Simulation summary

Mo(110) with a (2×1) overlayer of 0.5 ML O in threefold hollow sites, reaction MoF6 → MoF5* + F*, at a gas pressure of 10 Pa, in a 1.12 nm² simulation cell | transition-state theory on rev-vdW-DF2//r2SCAN+rVV10 (remark: this method missed its lab check on sticking probabilities; from a constrained structure, not a true saddle; includes a rearrangement of the surface; its electronic state is in doubt; the product can fall back, so it assumes a further step that takes 1 s; with estimated vibrations) | log10 of the net rate per site in s⁻¹ at 150 °C, ignoring competing reactions 3.9 | log10 of the net rate per site in s⁻¹ at 250 °C, ignoring competing reactions 3.4 | log10 of the net rate per site in s⁻¹ at 350 °C, ignoring competing reactions 2.3 | log10 of the net rate per site in s⁻¹ at 450 °C, ignoring competing reactions 0.5
amorphous SiO2 with 4.1 OH/nm², reaction O-H* + Y(MeCp)3 → O-Y(MeCp)2* + MeCpH (Y(MeCp)3 = tris(methylcyclopentadienyl)yttrium), at a gas pressure of 10 Pa, in a 1.45 nm² simulation cell | transition-state theory on HSE06-D3(BJ)//r2SCAN+rVV10 (remark: not checked against measurements; one patch of a glass that a learned potential made; the slab has a lower form) | Arrhenius activation energy for product desorption into the gas phase at 250 °C 0.75 eV | log10 k_des (k_des in s⁻¹) for the gaseous product at 250 °C 10.4
bare TiN(100) surface, reaction Ru(chd)(CO)3 → Ru(chd)(CO)2* + CO* (Ru(chd)(CO)3 = tricarbonyl(1,3-cyclohexadiene)ruthenium) at a full inhibitor layer of trimethoxy(propyl)silane (bound by Si(nPr)(OMe)3 → SiC5H13O2* + CH3O*; 1.7 per nm²), less one molecule per cell,, surface cell area 1.78 nm² | r2SCAN+rVV10 | q_Bader of the reacting Ti atom at the transition state 1.85 e | q_Bader of the reacting Ru atom at the transition state 0.66 e | q_Bader of the reacting C atom at the transition state 0.98 e
Cu2O(100) with 5.6 bridging OH per nm² (a model of copper's native oxide), carrying the product of O-H* + Ru(EtCp)(dmpd) → O-Ru(EtCp)* + Hdmpd, reaction Ru(EtCp)* + H2 → RuH* + EtCpH, at a gas pressure of 10 Pa, in a 1.43 nm² simulation cell | transition-state theory on HSE06-D3(BJ)//r2SCAN+rVV10 (remark: not checked against measurements; a spin crossing wasn't calculated; its electronic state is in doubt; the precursor's own reaction is doubtful) | Arrhenius parameter E_a for the rate constant from the adsorbed state at 250 °C 1.32 eV | log10(k/s⁻¹) from the adsorbed state at 250 °C -2.3 | common logarithm of the rate coefficient for the reverse process (per second) at 250 °C 3.7 | log10(forward TOF / s⁻¹) at 250 °C, without the back reaction -9.8
amorphous HfO2 with 6.7 OH/nm², tris(cyclopentadienyl)lanthanum adsorbed on a full inhibitor layer of aniline (bound by aniline + OH* → C6H6N* + H2O; 4.2 per nm²), less one molecule per cell,, surface cell area 1.19 nm² | r2SCAN+rVV10 (remark: one patch of a glass that a learned potential made) | d_min(La_molecule–C_inhibitor) 3.06 angstrom | z(La, precursor) − z(top heavy atom, undisturbed layer) 0.4 angstrom | net Bader charge on the adsorbed molecule -0.01 e
clean (0001) surface of ruthenium, reaction Ru(EtCp)2 → C14H17Ru* + H* (by C-H scission; Ru(EtCp)2 = bis(ethylcyclopentadienyl)ruthenium) at a full inhibitor layer of 1-octanethiol (bound by OctSH → C8H17S* + ½ H2; 5.7 per nm²), less one molecule per cell,, surface cell area 1.57 nm² | optB88-vdW//r2SCAN+rVV10 (remark: not checked against measurements; the reference layer relaxed to a lower form) | final-state energy with products adsorbed, relative to reactants at infinite separation 0.63 eV
β-Si3N4(0001) with 6.0 Cl and 6.0 NH per nm², tricarbonyl(trimethylenemethane)ruthenium adsorbed, 1.50 nm² cell | r2SCAN+rVV10 (remark: not checked against measurements) | non-dissociative adsorption energy (negative if bound) -0.37 eV
clean (111) surface of platinum, reaction HfCl4 → HfCl3* + Cl* at a full inhibitor layer of butylphosphonic acid (bound by BuPO3H2 → PC4H10O3* + ½ H2; 4.8 per nm²), at a gas pressure of 10 Pa, in a 1.67 nm² simulation cell | transition-state theory on r2SCAN+rVV10 (remark: not checked against measurements; from a constrained structure, not a true saddle; the final products' energy is unknown; the inhibitors move aside, over an unknown barrier; with estimated vibrations) | log10 of the net rate per site in s⁻¹ at 150 °C, ignoring competing reactions -13.7 | log10 of the net rate per site in s⁻¹ at 250 °C, ignoring competing reactions -11.1 | log10 of the net rate per site in s⁻¹ at 350 °C, ignoring competing reactions -9.3
amorphous Al2O3 with 7.2 OH/nm², reaction O-H* + Si3H8 → O-SiH(SiH3)2* + H2, at a gas pressure of 10 Pa, in a 1.11 nm² simulation cell | transition-state theory on HSE06-D3(BJ)//r2SCAN+rVV10 (remark: r2SCAN+rVV10 missed its lab check on sticking probabilities; a higher saddle may lie on the way; an unconfirmed saddle; an upper limit; from a constrained structure, not a true saddle; includes a surface proton's move; one patch of a glass that a learned potential made; other bonds change too; the slab has a lower form) | log10(k/s⁻¹) from the adsorbed state at 250 °C 0.8
amorphous WO3 with 4.1 OH per nm² (a model of tungsten's native oxide), carrying the product of O-H* + Mo(cht)(CO)3 → O-Mo(CO)3(cht·H)*, reaction Mo(CO)3(cht·H)* + H2 → MoH(CO)3(cht·H)* + H* (with that H on an atom that held the fragment), 1.46 nm² cell, gas at 10 Pa | transition-state theory on rev-vdW-DF2//r2SCAN+rVV10 (remark: not checked against measurements; a by-product's leaving isn't counted; a lower path may exist; a product has no bond to the surface, and might desorb; an unconfirmed saddle; one patch of a glass that a learned potential made; other bonds change too; the precursor's own reaction is doubtful; the product can fall back, so it assumes a further step that takes 1 s; with estimated vibrations) | log10 of the net rate per site in s⁻¹ at 150 °C, ignoring competing reactions -13.1 | log10 of the net rate per site in s⁻¹ at 250 °C, ignoring competing reactions -12.8 | log10 of the net rate per site in s⁻¹ at 350 °C, ignoring competing reactions -12.6 | log10 of the net rate per site in s⁻¹ at 450 °C, ignoring competing reactions -12.5
clean (110) surface of tungsten, reaction Hf(OtBu)4 → Hf(OtBu)3* + OtBu* (Hf(OtBu)4 = tetrakis(tert-butoxo)hafnium) at a full inhibitor layer of butanethiol (bound by BuSH → C4H9S* + ½ H2; 6.1 per nm²), less one molecule per cell,, at a gas pressure of 10 Pa, in a 1.48 nm² simulation cell | transition-state theory on rev-vdW-DF2//r2SCAN+rVV10 (remark: not checked against measurements; a surface atom is drawn up, over an unknown barrier; from a constrained structure, not a true saddle; the reference layer relaxed to a lower form; with estimated vibrations) | log10(k/s⁻¹) from the adsorbed state at 250 °C -55.7
bare NiSi(010), in the setting Pnma, whose b is the shortest axis, reaction C4H9S* → C4H8 + SH* at a full inhibitor layer of butanethiol (bound by BuSH → C4H9S* + H*; 4.4 per nm²), 1.13 nm² cell | transition-state theory on r2SCAN+rVV10 (remark: this method missed its lab check on layers' densities and losses; the slab has a lower form; with estimated vibrations) | log10 k_des (k_des in s⁻¹) for the gaseous product at 250 °C 11.7
a-MoO3 surface (4.1 OH nm⁻²) representing the native oxide of molybdenum, tetrakis(dimethylamido)hafnium adsorbed on a full inhibitor layer of 3-hexyne (bound by hexyne + H* → C6H11*; 2.7 per nm²), surface cell area 1.46 nm² | r2SCAN+rVV10 (remark: not checked against measurements; one patch of a glass that a learned potential made) | non-dissociative adsorption energy (negative if bound) -0.66 eV
disordered RuO2 layer on Ru(0001), with 3.8 OH per nm² (a model of ruthenium's native oxide), carrying the product of WF6 → WF5* + F* (with further changes of bonds), H2 adsorbed, 1.57 nm² cell | optB88-vdW//r2SCAN+rVV10 (remark: not checked against measurements; its electronic state is in doubt; one patch of a glass that a learned potential made; the precursor's own reaction is doubtful) | non-dissociative adsorption energy (negative if bound) -0.10 eV
OH-covered wurtzite CoO(0001) (5.7 bridging OH/nm²) as a model for the native oxide on Co, HfCl4 adsorbed on a full inhibitor layer of 3-hexyne (bound by hexyne + H* → C6H11*; 2.8 per nm²), at a gas pressure of 10 Pa, in a 1.40 nm² simulation cell | transition-state theory on r2SCAN+rVV10 (remark: not checked against measurements; with estimated vibrations) | log10(θ) at adsorption-desorption equilibrium for the intact molecule, 250 °C, reactions ignored -9.9
Si(110) surface with each topmost Si atom capped by one hydrogen atom, reaction Si3H8 → SiH(SiH3)2* + H* (opening one of the surface's Si-Si bonds), surface cell area 1.25 nm² | ωB97M-V//r2SCAN+rVV10 with a CCSD(T) cluster correction (remark: not checked against measurements) | final-state energy with products adsorbed, relative to reactants at infinite separation 0.61 eV